transition-state theory on r2SCAN on r2SCAN+rVV10 geometries gives one Ar atom in SiO₂ glass (remark: not checked against measurements; a learned potential made the glass; uncertain by an order of magnitude or more) a log10 permeability in mol/(m s Pa) at 25 °C (dilute-gas limit, median of 5 cells) of -37.9, a log10 permeability in mol/(m s Pa) at 200 °C (dilute-gas limit, median of 5 cells) of -29.1, a log10 permeability in mol/(m s Pa) at 400 °C (dilute-gas limit, median of 5 cells) of -24.6 and a log10 permeability in mol/(m s Pa) at 900 °C (dilute-gas limit, median of 5 cells) of -20.1.
transition-state theory on r2SCAN+rVV10 predicts that one Xe atom in amorphous SiOCN with 11% H (modelled as Si40O40N18C10H14) (remark: not checked against measurements; the glass is a bond-switching model; may hold only below about 10^4 Pa; uncertain by an order of magnitude or more; a real film may be far more permeable) has a log10 permeability in mol/(m s Pa) at 25 °C (dilute-gas limit, median of 5 cells) of -55.5.
transition-state theory on rev-vdW-DF2 on r2SCAN+rVV10 geometries predicts that one Xe atom in H-free a-SiO_xC_y with 9 at.% C (cell composition Si₄₂C₁₀O₆₄) (remark: not checked against measurements; the glass is a bond-switching model; uncertain by an order of magnitude or more; a real film may be far more permeable; in some cells the top is approximate, as no saddle converged) has a log10 permeability in mol/(m s Pa) at 200 °C (dilute-gas limit, median of 5 cells) of -37.5, a log10 permeability in mol/(m s Pa) at 400 °C (dilute-gas limit, median of 5 cells) of -30.6 and a log10 permeability in mol/(m s Pa) at 900 °C (dilute-gas limit, median of 5 cells) of -23.6.
transition-state theory on r2SCAN+rVV10 gives one Ar atom in P-doped silica glass (PSG, atomic P/Si = 1/8, Si₃₂P₄O₇₄ supercell) (at the bottleneck of one simulation cell, within a ring of 9 Si, 1 P and 10 O, centered 2.23 Å from the nearest atom of the unperturbed glass, shortest contact Ar···O 2.70 Å) (remark: not checked against measurements; the glass is a bond-switching model; uncertain by an order of magnitude or more; a real film may be far more permeable) a common logarithm of that cell's permeation coefficient in mol/(m s Pa) for a dilute gas at 25 °C of -31.9, a common logarithm of that cell's permeation coefficient in mol/(m s Pa) for a dilute gas at 200 °C of -25.3, a common logarithm of that cell's permeation coefficient in mol/(m s Pa) for a dilute gas at 400 °C of -22.0 and a common logarithm of that cell's permeation coefficient in mol/(m s Pa) for a dilute gas at 900 °C of -18.5.
transition-state theory on r2SCAN on r2SCAN+rVV10 geometries gives one HCl molecule in organosilicate glass (SiCOH) with two methyl groups to three Si (modelled as Si27C18O45H54) (remark: not checked against measurements; the glass is a bond-switching model; may hold only below about 10^5 Pa; uncertain by an order of magnitude or more; a real film may be far more permeable; in some cells one of the path's saddles is unconfirmed, so the barrier may be too low, or a lower path may be missing, or the top is approximate, as no saddle converged, or what the saddle joins is unconfirmed) a log10 permeability in mol/(m s Pa) at 25 °C (dilute-gas limit, median of 5 cells) of -19.8.